1. non-crystalline ZnSnO3, missing Sn atom, average over sites: HSE06 (remark: this method missed its lab check; a learned potential made the glass; often inside a band) E_t − E_V, vertical transition -3 → -4 3.25 eV, unrelaxed charge transition level, energy below E_CBM, -3 → -4 in the -3 geometry -0.74 eV
2. amorphous La43Al22Hf18Zr17 oxynitride with 46% N: r²SCAN+rVV10 (remark: a learned potential made the glass) material density 6.19 g/cm3
3. non-crystalline Sn18.9Si9.6In5.8O65.7: r²SCAN+rVV10 (remark: a learned potential made the glass; this method failed its lab check; its conductivities tend to be low) k_AF (T = 600 K) 0.759 W/(m K)
4. amorphous Ni44Pt31P25: r2SCAN (remark: a learned potential made the glass; this method failed its lab check) total thermal conductivity (T = 600 K) 10.3 W/(m K)
5. a-CoFeB (atomic ratio Co:Fe:B = 64:26:10): r2SCAN (remark: a learned potential made the glass; some cells are partly ordered) material density 8.28 g/cm3
6. amorphous Zr66Al34 oxide: r²SCAN+rVV10 (remark: a learned potential made the glass) Born effective charge averaged over Al atoms 3.02 e, Born effective charge averaged over O atoms -2.37 e, Born effective charge averaged over Zr atoms 5.00 e
7. non-crystalline La21.8Ti15.2O63: r²SCAN+rVV10 (remark: a learned potential made the glass) Cahill-Watson-Pohl minimum thermal conductivity at room temperature 0.84 W/(m K), Cahill-Pohl minimum thermal conductivity at high temperature 0.92 W/(m K), longitudinal acoustic (LA) sound velocity v_LA 4.84 km s⁻¹, transverse speed of sound 2.49 km s⁻¹
8. non-crystalline Al2HfO5, substitutional F on the O site, average over sites: HSE06 (remark: this method missed its lab check; a learned potential made the glass; only 3 of 6 sites gave a value) E_t − E_V, vertical transition 0 → +1 2.99 eV, unrelaxed charge transition level, energy below E_CBM, 0 → +1 in the 0 geometry 2.72 eV
9. non-crystalline In36.2Sn3.1O60.6: r²SCAN+rVV10 (remark: a learned potential made the glass) Born effective charge averaged over In atoms 3.27 e, Born effective charge averaged over O atoms -2.17 e, Born effective charge averaged over Sn atoms 4.05 e
10. non-crystalline SiBN:H (26 at.% Si, 31 at.% B, 13 at.% N and 30 at.% H, mass density 1.733 g cm⁻³): r2SCAN (remark: a learned potential made the glass) zero-frequency dielectric constant 8.737
11. non-crystalline GeSiTeSe (atomic ratio Ge:Si:Te:Se = 17:14:12:57): r²SCAN+rVV10 (remark: a learned potential made the glass; this method failed its lab check; its conductivities tend to be low) κ_AF(300 K) 0.131 W/(m K), thermal diffusivity D at room temperature 0.110 mm²/s
12. amorphous Ge28Se46Te26: r²SCAN+rVV10 (remark: a learned potential made the glass) material density 4.675 g/cm3, Young's modulus (Y) 16.891 GPa, mean coordination number ⟨r⟩ 2.590, average bond length d_avg 2.482 Å, energy of formation -0.108 eV atom⁻¹
13. non-crystalline GeSbS (atomic ratio Ge:Sb:S = 8:24:68): r²SCAN+rVV10 (remark: a learned potential made the glass; this method failed its lab check; its conductivities tend to be low) k_AF (T = 600 K) 0.185 W/(m K)
14. non-crystalline La26.4Hf11.3O62.3: r²SCAN+rVV10 (remark: a learned potential made the glass) electronic dielectric constant 4.28, zero-frequency dielectric constant 25.9
15. non-crystalline AsTe (atomic ratio As:Te = 54:46): r²SCAN+D3 (remark: a learned potential made the glass) ΔE_f 0.111 eV atom⁻¹
16. non-crystalline GeSbTe (atomic ratio Ge:Sb:Te = 13:9:78): r²SCAN+rVV10 (remark: a learned potential made the glass) material density 5.61 g/cm3